Simulation summary

Within HSE06, as a correction to r2SCAN+rVV10, an α-trigermanium tetranitride(0001) slab (remark: about 0.3 eV less on a face of like energy) is found to have an ionisation energy calculated with HSE06 of 7.51 eV and a HSE06 electron affinity of 3.65 eV. The (100) surface of Cu2HgSiTe2Se2 in C2 was studied in HSE06, as a correction to r2SCAN+rVV10, where its ionisation energy calculated with HSE06 equals 4.93 eV and its EA (HSE06, most stable surface) equals 3.95 eV. Within HSE06, as a correction to r2SCAN+rVV10, a (411) slab of tetragonal cadmium diarsenide (CdAs₂) in I4₁22, #98 is found to have an ionisation energy calculated with HSE06 of 5.26 eV and a HSE06 electron affinity of 4.33 eV. a triclinic Cu₂ZnSiTeSe₃(023) slab in P1, #1 was studied in HSE06, as a correction to r2SCAN+rVV10, where its ionisation energy calculated with HSE06 equals 5.79 eV and its HSE06 electron affinity equals 3.82 eV. Within HSE06, as a correction to r2SCAN+rVV10, the (110) surface of CoScTe in F-43m is found to have an ionisation energy calculated with HSE06 of 3.61 eV and a HSE06 electron affinity of 2.31 eV. an orthorhombic Tb(SeO₃)Cl(010) slab in Pnma, #62 (against: GaN) was studied in HSE06, as a correction to r2SCAN+rVV10 (remark: 4f levels left out), where its ionisation energy calculated with HSE06 equals 8.30 eV and its HSE06 electron affinity equals 2.32 eV. Within HSE06, as a correction to r2SCAN+rVV10, a tetragonal copper zinc gallium telluride CuZn₂GaTe₄(110) slab in I-42m, #121 is found to have an ionisation energy calculated with HSE06 of 5.33 eV and an EA (HSE06, most stable surface) of 3.46 eV. a tetragonal CuIn₂AsTe₂(001) slab in I-4m2, #119 was studied in HSE06, as a correction to r2SCAN+rVV10, where its ionisation energy calculated with HSE06 equals 5.07 eV and its HSE06 electron affinity equals 4.45 eV. Within HSE06, as a correction to r2SCAN+rVV10, a hexagonal indium gallium selenide InGaSe₃(11-20) slab in P6₁, #169 (remark: about 0.3 eV less on a face of like energy) is found to have an ionisation energy calculated with HSE06 of 6.43 eV and a HSE06 electron affinity of 4.11 eV. a monoclinic cesium iridium oxide Cs₄IrO₄(010) slab in C2/m, #12 was studied in HSE06, as a correction to r2SCAN+rVV10, where its ionisation energy calculated with HSE06 equals 4.22 eV and its HSE06 electron affinity equals 1.93 eV. The (110) surface of zinc-blende GaAs in F-43m was studied in HSE06, as a correction to r2SCAN, where its ionisation energy calculated with HSE06 equals 5.29 eV and its HSE06 electron affinity equals 3.95 eV. As measured, it has an ionisation energy of 5.5 eV (zinc blende, single crystal, (110) face, cleaved in UHV) and an electron affinity of 4.07 eV (single crystal, (110) face, photoelectric threshold minus gap). a trigonal terbium copper telluride TbCuTe₂(10-12) slab in P3m1, #156 was studied in HSE06, as a correction to r2SCAN+rVV10 (remark: a learned potential puts a cut that couldn't be used 0.11 J/m² lower; 4f levels left out), where its ionisation energy calculated with HSE06 equals 4.95 eV and its HSE06 electron affinity equals 3.87 eV. a B3 beryllium telluride(110) slab was studied in HSE06, as a correction to r2SCAN+rVV10, where its ionisation energy calculated with HSE06 equals 5.56 eV and its HSE06 electron affinity equals 3.03 eV. A (112) slab of tetragonal sodium lanthanum double tungstate (NaLaW₂O₈) in I-4, #82 was studied in HSE06, as a correction to r2SCAN+rVV10, where its ionisation energy calculated with HSE06 equals 8.68 eV and its HSE06 electron affinity equals 2.88 eV. Within HSE06, as a correction to r2SCAN+rVV10, a (001) slab of monoclinic zirconium trisulphide (ZrS₃) in P2₁/m, #11 is found to have an ionisation energy calculated with HSE06 of 6.62 eV and a HSE06 electron affinity of 4.63 eV. Within HSE06, as a correction to r2SCAN+rVV10, a cubic potassium mercury chloride K₆HgCl₈(100) slab in Fm-3m, #225 is found to have an ionisation energy calculated with HSE06 of 6.84 eV and a HSE06 electron affinity of 2.70 eV.